Simulation summary

amorphous In-Ga-Zn-O (In:Ga:Zn = 1:1:2), O atom (bonded to 1 In, 1 Ga and 1 Zn; 3.44 Å from the defect) at interstitial H (charge +1; as a hydroxyl; nearest metals Ga at 2.4 Å, Ga at 2.6 Å, In at 2.8 Å, Zn at 3.1 Å and In at 3.3 Å)
functional: HSE06 on r2SCAN geometries
remark: such values missed their lab check; a learned potential made the glass
nuclear quadrupole coupling constant C_Q of ¹⁷O: 4.26 MHz

amorphous In-Ga-Zn-O (In:Ga:Zn = 3:1:1), O atom (bonded to 1 In and 2 Ga; 3.67 Å from the defect) at interstitial H (charge -1; as a hydroxyl; nearest metals Ga at 2.4 Å, Zn at 2.7 Å, Ga at 2.8 Å, Zn at 2.8 Å and Zn at 3.0 Å)
functional: LAK on r2SCAN geometries
remark: such values missed their lab check; a learned potential made the glass; it may ionize in a larger cell; metals trap two of the electrons, and in HSE06 such forms are almost never as stable as charge +1; includes a lasting rearrangement of the glass
nuclear quadrupole coupling constant C_Q of ¹⁷O: 4.90 MHz

amorphous InGaZnO4, O atom (bonded to 2 In and 1 Zn; 3.18 Å from the defect) at interstitial H (charge -1; as a hydroxyl; nearest metals Zn at 2.4 Å, Ga at 2.7 Å, In at 2.8 Å, In at 2.9 Å and Zn at 3.3 Å)
functional: HSE06 on r2SCAN geometries
remark: such values missed their lab check; a learned potential made the glass; metals trap two of the electrons, and in HSE06 such forms are almost never as stable as charge +1; includes a lasting rearrangement of the glass
nuclear quadrupole coupling constant C_Q of ¹⁷O: 5.00 MHz

amorphous In-Ga-Zn oxide (In:Ga:Zn = 2:2:1), O atom (bonded to 3 In and 1 Ga; 3.67 Å from the defect) at interstitial H (charge +1; as a hydroxyl; nearest metals Ga at 2.3 Å, Ga at 2.5 Å, Ga at 2.6 Å, In at 2.7 Å and In at 3.5 Å)
functional: HSE06 on r2SCAN geometries
remark: such values missed their lab check; a learned potential made the glass; includes a lasting rearrangement of the glass
nuclear quadrupole coupling constant C_Q of ¹⁷O: -3.42 MHz

amorphous In-Ga-Zn-O (In:Ga:Zn = 2:3:1), O atom (bonded to 3 In and 1 Ga; 3.01 Å from the defect) at an O vacancy holding two H (charge +2; as one H on metal and a hydroxyl; the missing O was bonded to 1 In and 2 Ga; nearest metals Ga at 2.0 Å, In at 2.0 Å, Ga at 2.5 Å, Zn at 3.5 Å and Ga at 3.5 Å)
functional: LAK on r2SCAN geometries
remark: such values missed their lab check; a learned potential made the glass
nuclear quadrupole coupling constant C_Q of ¹⁷O: 1.94 MHz

amorphous In-Ga-Zn oxide (In:Ga:Zn = 5:1:3), O atom (bonded to 2 In and 2 Zn; to 3 In and 2 Zn without the defect; 2.70 Å from the defect) at an O vacancy holding two H (charge 0; as two H on metals; the missing O was bonded to 3 In and 1 Zn; nearest metals In at 2.0 Å, In at 2.5 Å, Zn at 2.5 Å, In at 2.7 Å and In at 2.8 Å)
functional: HSE06 on r2SCAN geometries
remark: such values missed their lab check; a learned potential made the glass; includes a lasting rearrangement of the glass; the sign means little, as η is near 1
nuclear quadrupole coupling constant C_Q of ¹⁷O: 2.68 MHz

amorphous In-Ga-Zn-O (In:Ga:Zn = 4:1:1), O atom (bonded to 3 In and 1 Zn; 2.72 Å from the defect) at interstitial H (charge +1; as a hydroxyl; nearest metals In at 2.7 Å, Ga at 2.7 Å, In at 2.7 Å, In at 2.8 Å and In at 2.9 Å)
functional: r2SCAN
remark: such values missed their lab check; a learned potential made the glass
nuclear quadrupole coupling constant C_Q of ¹⁷O: 1.10 MHz
quadrupole asymmetry parameter η: 0.17

amorphous In-Ga-Zn-O (In:Ga:Zn = 1:1:4), O atom (neighbours Ga at 1.80 Å (which has 4 O), Zn at 1.96 Å (4 O), In at 2.16 Å (5 O); 2.72 Å from the defect) at interstitial H (charge -1; as H on metal; nearest metals Zn at 1.6 Å, Zn at 1.9 Å, Zn at 2.6 Å, Zn at 2.8 Å and Zn at 2.9 Å)
functional: r2SCAN
remark: such values missed their lab check; a learned potential made the glass; usually not the lowest form at this charge; includes a lasting rearrangement of the glass
nuclear quadrupole coupling constant C_Q of ¹⁷O: 4.67 MHz
quadrupole asymmetry parameter η: 0.43

amorphous In-Zn-O with In:Zn = 1:2, O atom (bonded to 1 In and 3 Zn; 2.77 Å from the defect) at an O vacancy holding one H (charge +1; as H on metal; the missing O was bonded to 2 In and 2 Zn; nearest metals Zn at 2.0 Å, Zn at 2.1 Å, In at 2.1 Å, In at 2.4 Å and Zn at 3.4 Å)
functional: LAK on r2SCAN geometries
remark: such values missed their lab check; a learned potential made the glass
nuclear quadrupole coupling constant C_Q of ¹⁷O: -2.01 MHz

amorphous In-Ga-Zn oxide (In:Ga:Zn = 1:3:2), O atom (bonded to 1 In, 2 Ga and 1 Zn at 1.93 to 2.24 Å), defect-free, quenched sample 3
functional: LAK on r2SCAN geometries
remark: such values missed their lab check; a learned potential made the glass; the sign means little, as η is near 1
nuclear quadrupole coupling constant C_Q of ¹⁷O: -2.41 MHz

amorphous Ga-Zn-O with Ga:Zn = 1:5, O atom (bonded to 4 Zn; 3.33 Å from the defect) at interstitial H (charge +1; as a hydroxyl; nearest metals Zn at 2.3 Å, Zn at 2.4 Å, Zn at 2.5 Å, Zn at 2.7 Å and Zn at 3.0 Å)
functional: HSE06 on r2SCAN geometries
remark: such values missed their lab check; a learned potential made the glass
nuclear quadrupole coupling constant C_Q of ¹⁷O: -1.28 MHz

amorphous In-Ga-Zn-O (In:Ga:Zn = 2:1:2), O atom (bonded to 2 In and 1 Zn; 2.85 Å from the defect) at an O vacancy holding one H (charge +1; as H on metal; the missing O was bonded to 3 In and 1 Zn; nearest metals Zn at 1.8 Å, In at 2.2 Å, In at 2.4 Å, In at 2.6 Å and In at 3.2 Å)
functional: r2SCAN
remark: such values missed their lab check; a learned potential made the glass
nuclear quadrupole coupling constant C_Q of ¹⁷O: -2.97 MHz
quadrupole asymmetry parameter η: 0.32

amorphous In-Ga-Zn oxide (In:Ga:Zn = 4:2:3), O atom (bonded to 2 In and 2 Zn; 2.94 Å from the defect) at interstitial H (charge -1; as a hydroxyl; nearest metals In at 2.3 Å, In at 2.5 Å, Zn at 2.5 Å, In at 2.6 Å and In at 2.8 Å)
functional: HSE06 on r2SCAN geometries
remark: such values missed their lab check; a learned potential made the glass; metals trap two of the electrons, and in HSE06 such forms are almost never as stable as charge +1
nuclear quadrupole coupling constant C_Q of ¹⁷O: 3.26 MHz

amorphous In-Ga-Zn-O (In:Ga:Zn = 1:2:1), O atom (bonded to 2 In, 1 Ga and 1 Zn; 3.84 Å from the defect) at interstitial H (charge -1; as H on metal; nearest metals Zn at 1.6 Å, Ga at 1.8 Å, In at 3.1 Å, Ga at 3.2 Å and Ga at 3.2 Å)
functional: LAK on r2SCAN geometries
remark: such values missed their lab check; a learned potential made the glass; usually not the lowest form at this charge
nuclear quadrupole coupling constant C_Q of ¹⁷O: 3.21 MHz

amorphous In-Ga-Zn oxide (In:Ga:Zn = 1:4:1), O atom (bonded to 1 In and 2 Ga at 1.81 to 2.22 Å), defect-free, quenched sample 2
functional: LAK on r2SCAN geometries
remark: such values missed their lab check; a learned potential made the glass
nuclear quadrupole coupling constant C_Q of ¹⁷O: 4.26 MHz

amorphous In-Ga-O with In:Ga = 1:2, O atom (of a hydroxyl; neighbours Ga at 1.97 Å (which has 5 O), Ga at 1.99 Å (6 O); H at 0.970 Å; 0.97 Å from the defect) at interstitial H (charge +1; as a hydroxyl; nearest metals Ga at 2.5 Å, Ga at 2.5 Å, Ga at 2.7 Å, Ga at 3.3 Å and Ga at 3.5 Å)
functional: HSE06 on r2SCAN geometries
remark: such values missed their lab check; a learned potential made the glass
nuclear quadrupole coupling constant C_Q of ¹⁷O: -6.17 MHz
quadrupole asymmetry parameter η: 0.41